First-principles data

formula, space group, case, functional, remark, result, experimental value
HfZr3, P63/mmc, (20-21) surface, r²SCAN, "on (20−21), nearest to Zr", H2O dissociation barrier relative to the adsorbed molecule at the r2SCAN level 0.20 eV; transition-state energy ETS for dissociative adsorption of H2O (r²SCAN) -0.785 eV, -
rock salt ThGe, -, -, GGA-PBEsol, -, density ρ 9.31 g/cm3; energy relative to competing phases -39 meV atom⁻¹; electronic density of states at the Fermi level N(EF) 0.32 per eV per atom, "density 9.17 g/cm³ (NaCl type, X-ray)"
Sr2CuAl7, "I4/mmm, #139", -, r²SCAN, -, elastic shear modulus 46 GPa; modulus of elasticity in tension 110 GPa, -
Sc35FeSb18P18, "P3m1, #156", -, GGA-PBEsol, -, average volume per atom 20.9 A^3/atom, -